Computed values

DFT (r2SCAN) gives Na<sub>2</sub>AuF<sub>6</sub> (P2<sub>1</sub>/c) a net magnetization of 0.11 μB per atom.